DFT results

crystal	space group	theory	remark	total magnetic moment per atom [μ_B/atom]
Cu2 Mo1 O4	Cmc2₁, #36	r²SCAN+U	-	0.00
Ac1 Rh1	P6₃/mmc, #194	DFT (PBEsol)	-	0.00
Rh3 Se8	R-3, #148	r2SCAN meta-GGA	-	0.00
Al5 As1 O10	P2/m, #10	r2SCAN meta-GGA	-	0.00
Mg1 O9 Ti1 V4	P-3, #147	HSE06 hybrid DFT	the magnetic order is undecided	0.00
B4 Co5 Ni3	Amm2, #38	r2SCAN meta-GGA	-	0.00
Ge7 Ni18 Si2	P-6m2, #187	r2SCAN meta-GGA	-	0.00
Al6 Be1 C7 Nb14	P6₃/m, #176	r2SCAN meta-GGA	-	0.00